KZnNpS₃ (Cmcm) was studied in r2SCAN+rVV10, where its avg. Bader vol. (K) equals 21.3 Å³, its avg. Bader vol. (Zn) equals 13.1 Å³, its avg. Bader vol. (Np) equals 20.6 Å³ and its avg. Bader vol. (S) equals 31.9 Å³.
Ca₃AtO₆ (R3̄) was studied in r²SCAN, where its volume equals 15.2 A^3/atom.
Ti₂ZnAl₃ (Cmmm) was studied in r²SCAN, where its free-carrier plasma frequency equals 4.01 eV, its root-mean-square Fermi velocity equals 4.52 ×10⁵ m/s, its bulk resistivity × electron mean free path equals 14.5 ×10⁻¹⁶ Ω m², its ħω_p,min equals 3.56 eV, its largest principal value of ωp equals 4.66 eV and its best-axis ρλ equals 11.0 ×10⁻¹⁶ Ω m².
Within r²SCAN, BiGaGeO₅ (C2/c) is found to have an occupation n_2p per O atom of 5.0 and an oxygen 2p band centre (filled states only, valence band top at zero) of -2.61 eV.